Simulation summary

RbLiCdO2 [C2/m] (biaxially strained by +2% in the (001) plane) was studied in r²SCAN, where its lowest Γ-point phonon frequency excluding acoustic modes (imaginary reported as negative) equals 51.34 cm-1, its ε∞ (isotropic average) equals 3.553 and its polarization-averaged long-wavelength refractive index equals 1.885. Within r²SCAN+D3(BJ), Be2Br3I [Cm] (on the lattice of Be2Cl3I) is found to have a lowest Γ-point phonon frequency excluding acoustic modes (imaginary reported as negative) of 57.99 cm-1. Ca2MgNAs [P4/mmm] was studied in PBEsol, where its lowest Γ-point phonon frequency excluding acoustic modes (imaginary reported as negative) equals 56.79 cm-1. Within PBEsol, KHg2AlS4 [I222] (pressurized to 1 GPa) is found to have a lowest Γ-point phonon frequency excluding acoustic modes (imaginary reported as negative) of 38.96 cm-1, an ε∞ (isotropic average) of 6.025 and a polarization-averaged long-wavelength refractive index of 2.455. Within PET-OMAD-S (machine-learned potential), CsMg2GaSe4 [I-42m] is found to have a lowest Γ-point phonon frequency excluding acoustic modes (imaginary reported as negative) of 37.81 cm-1. HfNb3Mo2N6 [P3m1] was studied in PBEsol, where its lowest Γ-point phonon frequency excluding acoustic modes (imaginary reported as negative) equals 59.04 cm-1, its phonon-induced electrical resistivity parallel to the basal plane at 300 K equals 43.23 μΩ-cm, its c-axis electron-phonon resistivity at 300 K equals 825.8 μΩ-cm, its total EPC strength λ equals 0.922 and its conduction-electron mean free path at 300 K equals 2.759 nm. Within PBEsol, FeCo2Ga [Fm-3m] (+1.6% biaxial strain in the (001) plane) is found to have a lowest Γ-point phonon frequency excluding acoustic modes (imaginary reported as negative) of 209.3 cm-1. CaYIrRh3 [R3m] was studied in PBEsol, where its lowest Γ-point phonon frequency excluding acoustic modes (imaginary reported as negative) equals 84.95 cm-1.